Computed values

FePd4Au (Pmmm); HISS; density of states within about 0.4 eV of the Fermi level 0.345 states/eV per atom; spin polarisation near the Fermi level -29.65 %; largest spin moment on one atom 3.661 μB
RaMgPH (P3m1); PET-MAD-S 1.6 (machine-learned potential); shear modulus (Hill average) 18.65 GPa; Young's modulus (Hill average) 48.80 GPa; elastic constant C11 79.13 GPa; elastic constant C12 37.27 GPa; elastic constant C13 30.27 GPa; elastic constant C33 46.32 GPa